DFT results

We ran HSE06 hybrid DFT on cerium replacing lanthanum in SrLaIr (space group P3m1) (sublattice concentration 1/9) and found that its density of states N(E) averaged over approximately E_F ± 0.4 eV is 0.472 states/eV per atom.
When AgAuCu2F12 (space group C2) is calculated with r2SCAN meta-GGA, the E_form is -1.4 eV per atom.
When Cd2Zn2S3Se (space group Cm) is calculated with MACE-MPA-0 (machine-learned potential), the average volume per atom is 24 Å3/atom.
We ran r2SCAN+D4 on La5PSb4 (space group I4/mmm) and found that its average volume per atom is 34 Å3/atom.
When Si substituting for Ge (next to 3 Pd) in La2PdCuGe2 (space group P-6m2) (25% Si) is calculated with WC, the density of states N(E) averaged over approximately E_F ± 0.4 eV is 0.666 states/eV per atom.
We ran r2SCAN meta-GGA on the (0001) surface plane of Ag3Al4 (space group R-3m) (15.2 Å slab) and found that its density of states N(E) averaged over approximately E_F ± 0.2 eV is 0.362 states/eV per atom.
We ran DD-PBE0 on Nb substituting for Mg in MgVO3 (space group Cmcm) (1 in 6) and found that its calculated width of the largest electronic gap close to E_F is 1.614 eV, its calculated ε(lowest unoccupied) − ε(highest occupied) is 0.734 eV, its net spin magnetic moment per cell is 9 Bohr magnetons and its highest spin magnetic moment among all atomic sites is 1.710 Bohr magnetons.
When the (1 0 0) surface plane of Ca3Ir2B (space group C2/c) (9.0 Å slab) is calculated with HSE06 hybrid DFT (remark: doubtful: it includes the strain energy of another functional's geometry), the specific surface energy is 1.0 J/m^2.
We ran HSE06 hybrid DFT on Sc2InN3 (space group I4/mmm) and found that its lattice parameter a is 3.208 Å, its c-axis length is 13.67 Å, its density is 5.824 g/cm³, its average nearest-neighbour interatomic distance is 2.227 Å and its mean bond length at the In site for 6-fold coordination is 2.291 Å.
We ran HSE03 on the (1 0 0) surface plane of RaMnSbF (space group P4/nmm) (9.0 Å slab) (remark: not the ground state; doubtful) and found that its E_vac − E_F is 2.5 eV.
When PbCd2Hg2Se5 (space group P1) is calculated with B3PW91, the calculated width of the largest electronic gap close to E_F is 1.761 eV and the calculated ε(lowest unoccupied) − ε(highest occupied) is 1.761 eV.
When the (010) surface of Hf2ZrTiN2 (space group Amm2) (15.0 Å film) is calculated with MS-PBEl, the density of states N(E) averaged over approximately E_F ± 0.2 eV is 0.677 states/eV per atom.
When Li4SrAs2 (space group R-3m) is calculated with DFT (PBEsol), the conduction-band effective mass is 0.38 m0.
When mercury replacing indium (site 1 of 3) in Sr2In3 (space group C2/m) (sublattice concentration 1/18) is calculated with DFT (PBEsol), the substitution energy E_sub is 0.1 eV.
We ran vdW-DF2 on Pb substituting for Si in stishovite (SiO2) (space group P42/mnm) (1 in 16) and found that its substitution energy E_sub is 8.3 eV.
We ran r2SCAN+D3(BJ) on a 2D slab of Ta2CSb2 (space group R-3m) (3-layer stack) and found that its density of states N(E) averaged over approximately E_F ± 0.2 eV is 0.403 states/eV per atom.
When arsenic replacing tin (next to 2 Ge and 2 Si) in Sn2Ge5Si (space group Pm) (with 12.5% arsenic) is calculated with DFT (PBEsol), the density of states N(E) averaged over approximately E_F ± 0.4 eV is 0.193 states/eV per atom.
We ran r2SCAN meta-GGA on the (110) surface of Cs4CrTe4 (space group I-42m) (15.9 Å film) and found that its IP is 3.7 eV.
When N substituting for O (4-fold site) in NaC2O2 (space group P21/c) (6.25% N) is calculated with DFT (PBEsol), the net spin magnetic moment per cell is 1 Bohr magnetons and the highest spin magnetic moment among all atomic sites is 0.243 Bohr magnetons.
When neutral chlorine on the lead site in La2PbCl2 (space group P-3m1) (30-atom simulation cell) is calculated with r2SCAN+rVV10 (remark: doubtful: the moment doesn't fit the electron count, so bands are partly filled on this k-mesh), the net spin magnetic moment per cell is 1.17 Bohr magnetons and the highest spin magnetic moment among all atomic sites is 0.088 Bohr magnetons.
When the (1 0 0) surface plane of Sn2HgS3 (space group I4/mmm) (8.1 Å slab) is calculated with HSE06 hybrid DFT, the conduction band minimum below the vacuum level is 3.3 eV.
When barium replacing tantalum in ferroelectric LiTaO3 (space group R3c) (sublattice concentration 1/8) is calculated with DFT (PBEsol), the calculated width of the largest electronic gap close to E_F is 2.497 eV and the calculated ε(lowest unoccupied) − ε(highest occupied) is 0.466 eV. Experiment gives undoped LiTaO3 (R3c) a band gap of 4.7 eV.
We ran DFT (PBEsol) on the (101) surface of FeIr3Ga2 (space group P4/mmm) (11.4 Å film) and found that its E_vac − E_F is 4.6 eV.
We ran HISS on a slab model of the (110) surface of Ni4Zn (around 12 Å thick, {210} surface in the parent cubic setting, substitutional Cu on the outermost Ni sites) and found that its net magnetic moment μ is 0.6 Bohr magnetons per atom.
We ran r2SCAN meta-GGA on Mo5WGe6Si6 (space group Amm2) and found that its average volume per atom is 14 Å3/atom.
When Rh3Co4 (space group R3m) is calculated with MACE-MPA-0 (machine-learned potential), the E_form is 0.1 eV per atom.
When ZnSiO3 (space group R32) is calculated with HSE06@PBE, the calculated width of the largest electronic gap close to E_F is 5.305 eV and the calculated ε(lowest unoccupied) − ε(highest occupied) is 5.305 eV.
When Zn substituting for Fe in HfFe6Ge4Si2 (space group P6/mmm) (1 in 18) is calculated with r2SCAN meta-GGA (remark: doubtful: this method may have relaxed the cell to another structure than the given one), the substitution energy E_sub is 0.9 eV.
When the neutral tantalum vacancy (site 1 of 2) in Hf3Ta2S5Se5 (space group P3m1) (45-atom simulation cell) is calculated with rev-vdW-DF2, the density of states N(E) averaged over approximately E_F ± 0.4 eV is 0.251 states/eV per atom.
When neutral indium on the palladium site (site 4 of 4) in Mg2Pd9In (space group P4/mmm) (24-atom simulation cell) is calculated with DFT-LDA, the density of states N(E) averaged over approximately E_F ± 0.4 eV is 0.700 states/eV per atom.
We ran PBEsol+D3(BJ) on the (1 0 0) surface plane of RbNaSe (space group P4/nmm) (7.2 Å slab) (remark: doubtful: it includes the strain energy of another functional's geometry) and found that its specific surface energy is 0.5 J/m^2.
We ran HSE06 hybrid DFT on the (0 1 0) surface plane of RhCu5Al6 (space group Cmmm) (18.9 Å slab) and found that its E_vac − E_F is 4.7 eV.